compound; symmetry; theory; calculated smallest valence-to-conduction band separation at the same k-point [eV]
KMn(SO4)2; C2/m, no. 12; DFT-HSE06; 3.04
Rb2AgZnF6; I4/mmm, no. 139; DFT-r2SCAN; 0.74